Calculated properties

crystal; space group; theory; average DOS within approximately ±0.4 eV of the Fermi level [states/eV per atom]; highest zone-center phonon frequency of the computed cell [1/cm]
Ba2PbGe; C2; PBEsol; 0.507; 145.1